{"compound": "tetragonal AgCuAl2S4", "space_group": "#121", "method": "HISS", "calculated minimum direct band gap [eV]": 3.263, "directional harmonic mean hole mass ⟨1/mh*⟩⁻¹ [m_0]": 0.665, "GH [GPa]": 30.03, "Hill-averaged Young's modulus [GPa]": 79.96, "second-order elastic constant C11 [GPa]": 106.2, "second-order elastic constant C12 [GPa]": 72.13}
{"compound": "monoclinic SrTa2S5O", "space_group": "#8", "system": "+2% [001] uniaxial strain", "method": "TASK", "calculated minimum direct band gap [eV]": 1.981}
{"compound": "orthorhombic Ba2TaNO3", "space_group": "#63", "method": "GW (G0W0 from r2SCAN)", "calculated minimum direct band gap [eV]": 2.025}
{"compound": "monoclinic Sr2CN2Cl2", "space_group": "#12", "method": "TPSSh", "calculated minimum direct band gap [eV]": 5.733}